First-principles data

Q: What does DFT (PBEsol) give for K2AgSbCl6 in Fm-3m (remark: doubtful: it includes the strain energy of another functional's geometry)?
A: The formation energy is -1.26 eV/atom.

Q: What does PW91 give for Zn4ZrSnSiGeN8 in P1 (remark: doubtful: it includes the strain energy of another functional's geometry)?
A: The formation energy is -0.43 eV/atom.

Task: estimate the SevenNet-0 (machine-learned potential) result for Fe3CoPdNi in P4mm.
Answer: formation energy -0.03 eV/atom

Task: estimate the DFT (PBE) result for InGaO3 in R3c (remark: doubtful: it includes the strain energy of another functional's geometry).
Answer: formation energy -1.64 eV/atom

Q: What does DFT (PBEsol) give for Zr2HfPbSi2O12 in C2?
A: The formation energy is -2.65 eV/atom.

Task: estimate the DFT (r2SCAN) result for B2 PdAl in Pm-3m (remark: doubtful: it includes the strain energy of another functional's geometry).
Answer: formation energy -0.89 eV/atom
As measured, PdAl (phase not stated) has a formation enthalpy of -185 kJ/mol.

Task: estimate the DFT (PBEsol) result for ScGaYAlN4 in Pm.
Answer: formation energy -1.27 eV/atom

Q: What does r2SCAN+D4 give for a sheet of AsPS3 in P21/c (1 layer) (remark: doubtful: it includes the strain energy of another functional's geometry)?
A: The formation energy is -0.17 eV/atom.